1. Pd₆Ag₅Ga in Immm: r²SCAN shear modulus 29 GPa, Young's modulus 82 GPa